DFT results

The etch step (*Si)2SiF2 + HF(g) → (*Si)SiF3 + *SiH (HF breaking the Si-Si back bond; once the site has reacted with 1 F2) on Si(100)(2×1)-F, one F atop each dimer atom (1.18 nm² surface cell) was studied in transition-state theory on RPBE//r2SCAN+rVV10 (remark: r2SCAN+rVV10 missed its lab check on barriers), where its log10 of the rate per empty site in s⁻¹ for gas-phase reactant at 1 Torr crossing the barrier at 25 °C equals -20.9, its log10 of the rate per empty site in s⁻¹ for gas-phase reactant at 1 Torr crossing the barrier at 250 °C equals -10.8 and its log10 of the rate per empty site in s⁻¹ for gas-phase reactant at 1 Torr crossing the barrier at 600 °C equals -5.4.

The hop of a host Al atom into an adjacent Al vacancy in Ni₅Al₃ (space group Cmmm) (2b-to-4j atomic jump on the aluminum sublattice, length 2.78 Å, vector (0, -0.28, 0.5) in units of the cell vectors, axes chosen so that a < b) was studied in RPBE (remark: not checked against measurements), where its migration energy Em equals 0.98 eV and its saddle-point energy relative to the final state of the forward jump equals 1.37 eV.